DFT results

crystal & space group & case & functional & calculated band gap [eV] & experiment \\
\hline
rutile zinc fluoride (001) & P4$_2$/mnm, no. 136 & thickness t = 4.7 Å & HSE06@PBE & 6.25 & bulk ZnF2 (P42/mnm): band gap = 7.0 eV \\